Calculated properties

We ran DFT-r2SCAN on Co dissolved in MoN [Pnma] (chemical-potential range limited by precipitation of the pure elements or by vacancies forming spontaneously, without other compounds as competing phases) (remark: this method missed its lab check; the perfect host can distort, which makes this less sure; this route is in doubt) and found that its Mo-rich equilibrium activation enthalpy of diffusion via V_Mo, with its most stable site as the zero of energy is 3.29 eV and its activation energy for Mo-vacancy-mediated diffusion at equilibrium under N-rich conditions, referenced to the most stable site is 2.27 eV.